Computed values

With PBE, we obtain for tetragonal Al$_{5}$Mo$_{3}$ [P4/mmm, No. 123] a heat of formation of -0.12 eV atom⁻¹.
With HSE06@PBE, we obtain for NaIO2F2 [Cmcm] a computed direct band gap of 5.896 eV.
With r2SCAN+D3(BJ), we obtain for orthorhombic GaB$_{3}$N$_{4}$ [Imm2, No. 44] (under 3 GPa pressure) a computed bandgap energy of 1.57 eV.
With MACE-MPA-0 (machine-learned potential), we obtain for hexagonal Au$_{2}$PtAg [P$\bar{6}$m2, No. 187] a B$_{0}$ of 136 GPa.
With HSE06@PBE, we obtain for orthorhombic PbCdS$_{2}$ [Pmmn, No. 59] a computed direct band gap of 2.075 eV.
With GLLB-SC, we obtain for monoclinic TiZr$_{2}$GeO$_{8}$ [Cm, No. 8] (-2.4% (010) biaxial strain) a computed direct band gap of 5.534 eV.
Calculations on orthorhombic Cr$_{2}$BaO$_{4}$ [Pmn2$_{1}$, No. 31] with PBE+U yield a heat of formation of -2.63 eV atom⁻¹.
Calculations on In2AlN3 [Immm] (on the lattice of Sc2AlN3) with r2SCAN yield a Hill-averaged shear modulus G$_{H}$ of 159.7 GPa, a Young's modulus (Voigt–Reuss–Hill average) of 403.5 GPa, a polycrystalline Poisson's ratio ν (Hill average) of 0.263, a longitudinal sound speed in the polycrystalline material of 7.940 km/s and a v$_{t}$ (polycrystal) of 4.500 km/s.
Calculations on AuGaBr4 [C2/m] with LDA (remark: doubtful: it includes the strain energy of another functional's geometry) yield a heat of formation of -0.69 eV atom⁻¹.
With PBE+D3(BJ), we obtain for rhombohedral HgPbSe$_{2}$ [R3m, No. 160] an average electron effective mass of 0.99 mₑ.
Calculations on HfW2VO8 [P2/m] with PBEsol yield a volume of 11.3 Å3/atom.
Calculations on cubic perovskite RuSrO$_{3}$ (under 6 GPa pressure) with PW91 (remark: not the ground state) yield a net magnetic moment μ of 0.34 μ_B/atom. In the lab, RuSrO3 (Pnma) at ambient pressure shows a saturation moment per atom of 0.32 μB.
With revPBE+D3(BJ), we obtain for rhombohedral LuLaO$_{3}$ [R$\bar{3}$c, No. 167] an average electron effective mass of 0.58 mₑ.
Calculations on hexagonal ZrSiC$_{2}$ [P6$_{3}$mc, No. 186] with SevenNet-l3i5+D3(BJ) (machine-learned potential) (remark: doubtful: the cell is unstable against strain in DFT) yield an elastic stiffness constant C$_{44}$ of 17.04 GPa, a polycrystalline Poisson's ratio ν (Hill average) of 0.362, a longitudinal sound speed in the polycrystalline material of 6.579 km/s, a v$_{t}$ (polycrystal) of 3.060 km/s and an elastic Debye temperature θ$_{D}$ of 430.9 K.
Calculations on orthorhombic Fe$_{2}$WB$_{3}$ [Cmcm, No. 63] with PBE yield a N(E) within ~0.4 eV of E$_{F}$ of 0.746 states/eV per atom and a relative energy vs. Amm2 ordering of 12.23 meV/atom.
Calculations on orthorhombic NiPtFeMn [Pmmm, No. 47] with PBEsol yield a net magnetic moment μ of 1.79 μ_B/atom.
Calculations on InGa3Se4 [P3m1] (-1.5% biaxial strain in the (0001) plane) with PBE+D3(BJ) yield a lowest ω$_{opt}$(Γ) (< 0 if imaginary) of 20.53 cm-1.
With PET-OMat-S (machine-learned potential), we obtain for rhombohedral Al$_{4}$Te$_{3}$ [R$\bar{3}$m, No. 166] a heat of formation of -0.11 eV atom⁻¹.
With MACE-MPA-0 (machine-learned potential), we obtain for orthorhombic Ge$_{3}$SiO$_{8}$ [Pmm2, No. 25] a volume of 9.3 Å3/atom.
With LDA, we obtain for Ti4ZnSnN2 [P-6m2] (-0.5% biaxial strain in the (0001) plane) a unit-cell edge length a of 3.003 Å, a c of 13.27 Å, a calculated density of 6.464 g cm⁻³, a mean nearest-neighbour distance of 2.242 Å, a shortest N–X distance (X in the first shell) of 2.044 Å and a longest N bond length in the first coordination shell of 2.072 Å.
Calculations on orthorhombic TaVO$_{4}$ [Cmmm, No. 65] with PBEsol yield a net magnetic moment μ of 0.32 μ_B/atom.
Calculations on orthorhombic Al$_{3}$InP$_{2}$As$_{2}$ [Fmm2, No. 42] with PBEsol yield a relative energy vs. Pmm2 ordering of -5.605 meV/atom.
Calculations on alpha-ZrSi [Pnma, No. 62] with PBEsol yield a heat of formation of -1.03 eV atom⁻¹. As measured, it has a formation enthalpy of -37 kcal/mol (FeB type, 298 K).
Calculations on trigonal MoSeTe [P$\bar{3}$m1, No. 164] (-2.4% (0001) biaxial strain) with PET-OMAD-S+D3(BJ) (machine-learned potential) yield an energy relative to the unstrained structure of 14.39 meV/atom and a mean in-plane stress (negative in compression) of -4.813 GPa.